First-principles data

Within r²SCAN, from the optical spectrum, C2 Cl2 Zr3 (space group No. 186) is found to have a conduction-electron plasma energy of 3.53 eV.
Al1 Cr1 N16 Zr12 (space group No. 123) was studied in r²SCAN, from the optical spectrum, where its conduction-electron plasma energy equals 5.00 eV.
Within r²SCAN+rVV10, from the optical spectrum, K2HfTe2Cl (space group P-3m1) is found to have a conduction-electron plasma energy of 2.69 eV.
Within r²SCAN, from the optical spectrum, Al6 Ge2 Ru1 (space group No. 189) is found to have a conduction-electron plasma energy of 5.20 eV.
Within r²SCAN, from the optical spectrum, Ba5 Ca1 P3 (space group No. 157) is found to have a conduction-electron plasma energy of 1.82 eV.
Mn2 Pa1 (space group No. 139) was studied in r²SCAN, from the optical spectrum, where its conduction-electron plasma energy equals 3.62 eV.
Within r²SCAN, from the optical spectrum, Cu1 Pd3 Zn5 (space group No. 107) is found to have a conduction-electron plasma energy of 7.10 eV.
Al1 Au1 In1 (space group No. 166) was studied in r²SCAN, from the optical spectrum, where its conduction-electron plasma energy equals 7.61 eV.